According to r²SCAN, Ti₄Cr₂Si₅ [Ibam, No. 72] has a principal component of the electric field gradient at the chromium site of 3.49 ×10²¹ V/m², an electric field gradient asymmetry η at the chromium nucleus of 0.60, a magnitude of CQ(Cr) of 12.7 MHz and a max. NQR freq. (Cr) of 6.70 MHz.